| crystal | space group | case | theory | remark | solution energy (without zero-point energy) [eV] | solution energy (with zero-point energy) [eV] |
|---|---|---|---|---|---|---|
| cubic IrAl | #221 | P bound to the Ir vacancy, P neighboring 8 Al and 6 Ir, vacancy creation included, reference states: P2(g) for added P, elemental iridium for removed Ir | DFT (r2SCAN) | not checked against measurements; the real crystal is probably full of vacancies, unlike this ideal one | 2.78 | 2.80 |